Simulation summary

- In2SbSe (No. 123), Bi-on-In substitution (Bi_In) (next to 2 Sb and 4 Se), 1 out of 16: r2SCAN+SOC density of states within about 0.4 eV of the Fermi level 0.311 states/eV per atom
- (110) Pt2Ni5Ga2 surface (No. 12), 10.1 Å thick film: HSE06 calculated band gap 0.0 eV
- Hf3Pt (No. 223): r2SCAN volume 19 Å³ per atom
- (001) Ge5Si surface (No. 11), H-capped slab of thickness 9.7 Å: r2SCAN+SOC calculated band gap 0.9 eV